Simulation summary

| formula | system | theory | remark | result |
|---|---|---|---|---|
| clean monoclinic HfO2(-111) slab | Sn atom (bonded to 4 N, and to 2 O of the surface) of intact adsorbed Sn(NMe2)4, 0.76 nm⁻² coverage | r2SCAN ΔSCF on r2SCAN+rVV10 geometries | its lab check passed, but had no case like this; its calibration, in a metal, may not carry over | binding energy Eb of the tin 3d5/2 level with respect to the vacuum level of the surface without adsorbates (calibrated to one measured line) 491.09 eV |
| amorphous In-Ga-Zn-O (In:Ga:Zn = 2:3:1) | O atom (bonded to 2 In and 1 Ga at 1.85 to 2.21 Å), sample 3, generated by quenching, no defect introduced | r2SCAN with semicore states | such values missed their lab check; a learned potential made the glass | nuclear quadrupole coupling constant C_Q of ¹⁷O 4.73 MHz |
| gas-phase dissociative ionization e⁻ + MoO2(NH2)(iPr-amd) → MoO2(iPr-amd)⁺ + NH2 + 2 e⁻ | iPr-amd: N,N'-diisopropylacetamidinato | ωB97M-V//ωB97X-D3(BJ) | not checked against measurements | thermochemical reaction threshold ΔE(0 K) 9.86 eV |
| amorphous Ga-Zn oxide (Ga:Zn = 1:5) | Zn atom (bonded to 3 O; to 4 O without the defect; 3.60 Å from the defect) at an O vacancy (charge +2; the missing O was bonded to 1 Ga and 3 Zn; nearest metals Zn at 2.0 Å, Zn at 2.4 Å, Zn at 2.6 Å, Ga at 2.6 Å and Zn at 3.0 Å) | LAK on r2SCAN geometries | such values missed their lab check; a learned potential made the glass | zinc-67 quadrupolar coupling C_Q 49.4 MHz |
| amorphous In-Zn mixed oxide with a molar In-to-Zn ratio of 1:1 | Zn atom (bonded to 4 O at 1.88 to 2.11 Å), sample 7, generated by quenching, no defect introduced | LAK on r2SCAN geometries | such values missed their lab check; a learned potential made the glass | zinc-67 quadrupolar coupling C_Q -26.5 MHz |
| aniline adsorbed on hydroxylated α-Al2O3(1-102), with 4.1 terminal OH and 4.1 bridging OH per nm² | undissociated, 0.82 molecules/nm² | r2SCAN+rVV10 | not checked against measurements | energy of adsorption, negative when adsorption is favorable -2.06 eV |
| dissociation of adsorbed Al(CH3)2Cl into adsorbed Al(CH3)Cl and CH3 on Al-terminated Al3Ta(110) with 5.7 preadsorbed I atoms per nm² | surface cell area 1.4 nm² | rev-vdW-DF2 | this method missed its lab check on clean surfaces' barriers; the surface itself rearranges; the saddle is mainly another motion than the bond's breaking; the clean surface's value is doubtful; it binds differently on the clean surface | difference in gas-referenced transition-state energy between the covered and clean surfaces (covered − clean) 0.43 eV |
| non-crystalline InGaZnO4 formed by cooling at 3 kelvin per picosecond | O atom (bonded to 1 In and 2 Ga; 3.37 Å from the defect) at interstitial H (charge +1; as a hydroxyl; nearest metals Ga at 2.4 Å, Zn at 2.5 Å, In at 2.9 Å, Zn at 3.0 Å and Ga at 3.3 Å) | r2SCAN | not checked against measurements; a learned potential made the glass; without the cell's charged background, about 0.2 eV higher per unit of positive charge; with the core hole its sign may differ | initial-state O 1s core-level binding energy shift relative to the O average in the defect-free film -0.07 eV; defect-induced initial-state shift in the O 1s binding energy of the same atom 0.00 eV |